Simulation summary

compound	space group	system	method	remark	result
tantalum	P4₂/mnm	interstitial lithium diffusion	r²SCAN	not checked against measurements	dissolution energy of Li at the rate-limiting saddle point (reference: bulk lithium) 3.82 eV
titanium diboride	P6/mmm	interstitial lithium diffusion	RPBE on r²SCAN geometries	not checked against measurements; may not be converged with the cell's size	dissolution energy of Li at the rate-limiting saddle point (reference: bulk lithium) 6.62 eV
pentatitanium trisilicide	P6₃/mcm	interstitial chromium diffusion	RPBE on r²SCAN geometries	not checked against measurements	dissolution energy of Cr at the rate-limiting saddle point (reference: bulk chromium) 2.58 eV
Ti	P63/mmc	Cr migration by the interstitial mechanism	r²SCAN	not checked against measurements; a lower path may be missing	dissolution energy of Cr at the rate-limiting saddle point (reference: bulk chromium) 2.41 eV